- TlBiO2 [P2/c]: HSE06 with spin-orbit coupling valley splitting at the valence band maximum (HSE06) 0.000 meV, relative weight of the Rashba component in the HSE06 conduction-band-edge spin texture 0.00 %, Rashba contribution to the spin texture at the valence band edge (HSE06) 0.00 %
- potassium cadmium trichloride (KCdCl3) [No. 62]: HSE06 with spin-orbit coupling valley splitting at the valence band maximum (HSE06) 0.000 meV